Simulation summary

CuAgMnSbS4 [I-4] by r2SCAN (remark: doubtful: the cell and its end members may not have kept one structure) => mixing enthalpy with respect to I-42m Cu2MnSbS4 and I-42m Ag2MnSbS4 -2.844 meV atom⁻¹